DFT results

We ran r2SCAN on sulvanite Cu$_{3}$NbTe$_{4}$ in P$\bar{4}$3m, No. 215 and found that its Frohlich mass (hole) is 0.48 m_e and its Frohlich mass (electron) is 1.0 m_e.
When ZnIn2Se3S in P1 is calculated with r2SCAN, the Frohlich mass (hole) is 0.67 m_e and the Frohlich mass (electron) is 0.16 m_e.